crystal & symmetry & system & method & result & lab value \\
\hline
Zn$_{3}$CdO$_{4}$ & R3m & - & SevenNet-l3i5 (machine-learned potential) & lowest optical phonon at the zone centre (negative if imaginary) 45.75 cm⁻¹ & - \\
Zn4SeTe3 & P4/mmm & - & SevenNet-0 (machine-learned potential) & lowest optical phonon at the zone centre (negative if imaginary) -104.7 cm⁻¹ & - \\
rock-salt TiN & Fm-3m & +2% biaxial strain in the (111) plane, other dimensions held & r²SCAN & lowest optical phonon at the zone centre (negative if imaginary) 475.6 cm⁻¹ & - \\
AgAuBr$_{6}$ & R$\bar{3}$ & - & PET-MAD-S 1.6 (machine-learned potential) & lowest optical phonon at the zone centre (negative if imaginary) 33.66 cm⁻¹ & - \\
scheelite-type yttrium vanadate & - & - & PBEsol & lowest optical phonon at the zone centre (negative if imaginary) 148.3 cm⁻¹; mean electronic relative permittivity 5.071; long-wavelength refractive index (mean over directions) 2.252; birefringence (extraordinary less ordinary index) -0.100 & YVO4 (I41/amd): size of the birefringence = 0.2225 (single crystal, at 633 nm, 298 K); YVO4 (tetragonal, I41/amd): refractive index = 2.1 (single crystal, average index) \\
In$_{2}$GeSb$_{2}$Te$_{7}$ & P$\bar{3}$m1 & - & rVV10 & lowest optical phonon at the zone centre (negative if imaginary) -50.66 cm⁻¹ & - \\
Al$_{2}$GaAs$_{2}$Sb & Imm2 & (010) biaxial strain, ε = +2.4% & PBEsol & lowest optical phonon at the zone centre (negative if imaginary) 69.28 cm⁻¹; mean lattice thermal conductivity at 300 K 25.26 W/(m K); mean lattice thermal conductivity at 300 K with a single isotope of each element 25.61 W/(m K) & - \\
PbAgTeF & P4/nmm & at a pressure of 6 GPa & PBEsol & lowest optical phonon at the zone centre (negative if imaginary) 48.28 cm⁻¹; mean electronic relative permittivity 12.54; long-wavelength refractive index (mean over directions) 3.541 & - \\
ZrMo2O8 & Pmn21 & - & r²SCAN & lowest optical phonon at the zone centre (negative if imaginary) 31.40 cm⁻¹; mean electronic relative permittivity 3.462; long-wavelength refractive index (mean over directions) 1.861 & - \\
ZnAg$_{2}$SiS$_{4}$ & I$\bar{4}$ & ε = +1.6% along [110], all other strain components zero & PET-OMat-S (machine-learned potential) & lowest optical phonon at the zone centre (negative if imaginary) 34.23 cm⁻¹ & - \\
KCs$_{2}$At$_{3}$ & P$\bar{3}$m1 & lattice fixed to that of Rb$_{2}$KAt$_{3}$ & r²SCAN & lowest optical phonon at the zone centre (negative if imaginary) 36.42 cm⁻¹; mean electronic relative permittivity 3.106; long-wavelength refractive index (mean over directions) 1.762; birefringence (extraordinary less ordinary index) 0.009 & - \\
SrBi2HfO6 & R3 & - & HSE06 & lowest optical phonon at the zone centre (negative if imaginary) 73.54 cm⁻¹ & - \\
ZrTaSnSe6 & P3m1 & - & rVV10 & lowest optical phonon at the zone centre (negative if imaginary) 19.71 cm⁻¹ & - \\
SnGe$_{3}$Se$_{4}$ & Pm & - & rVV10 & lowest optical phonon at the zone centre (negative if imaginary) 24.91 cm⁻¹ & - \\
Sc4As3S & Cmmm & - & HSE06 & lowest optical phonon at the zone centre (negative if imaginary) 113.7 cm⁻¹ & - \\
Be$_{4}$CdS$_{2}$Se$_{3}$ & Imm2 & -3% strain applied along the [010] axis & PBEsol & lowest optical phonon at the zone centre (negative if imaginary) 47.26 cm⁻¹; mean electronic relative permittivity 6.325; long-wavelength refractive index (mean over directions) 2.515 & - \\
chromic chloride & R$\bar{3}$c & - & HSE06 & lowest optical phonon at the zone centre (negative if imaginary) 120.3 cm⁻¹ & - \\
Hg$_{4}$SSe$_{2}$Te & R3m & - & PET-OMat-S (machine-learned potential) & lowest optical phonon at the zone centre (negative if imaginary) 18.84 cm⁻¹ & - \\
Al$_{2}$Hg & Fm$\bar{3}$m & - & PET-OMat-S (machine-learned potential) & lowest optical phonon at the zone centre (negative if imaginary) 195.2 cm⁻¹ & - \\
In$_{4}$NPAs$_{2}$ & R3m & +2% strain applied along the [1$\bar{1}$00] axis & PBEsol & lowest optical phonon at the zone centre (negative if imaginary) 32.84 cm⁻¹ & - \\
NiRh$_{2}$Sb & I4/mmm & - & HSE06 & lowest optical phonon at the zone centre (negative if imaginary) -170.2 cm⁻¹ & - \\
Ca3ZnO4 & Cmmm & - & PBEsol & lowest optical phonon at the zone centre (negative if imaginary) -42.38 cm⁻¹; mean electronic relative permittivity 4.262; long-wavelength refractive index (mean over directions) 2.064 & - \\
GaIn$_{3}$P$_{2}$As$_{2}$ & P3m1 & - & r²SCAN & lowest optical phonon at the zone centre (negative if imaginary) 41.96 cm⁻¹; mean lattice thermal conductivity at 300 K 24.97 W/(m K); lattice thermal conductivity across the c axis at 300 K 26.36 W/(m K); lattice thermal conductivity along the c axis at 300 K 22.19 W/(m K); mean lattice thermal conductivity at 300 K with a single isotope of each element 25.12 W/(m K) & - \\
Hf$_{2}$S$_{3}$Se & Pm & (100) biaxial strain, ε = -1.5% & r²SCAN+D3(BJ) & lowest optical phonon at the zone centre (negative if imaginary) 60.99 cm⁻¹ & - \\